Calculated properties

AgAu2Cu2 in C2/m | EAM (force field) (remark: doubtful: it relaxed to a cell whose proportions differ from the given one's by over 8%) | bulk modulus 142 GPa